MEAM (force field) run on Co3Cu2 [No. 156], ε_biax = +2% in the (0001) plane finished: volume per atom = 11.7 Å³ per atom
PW91 run on RhCuAl2 [No. 12] finished: volume per atom = 14.1 Å³ per atom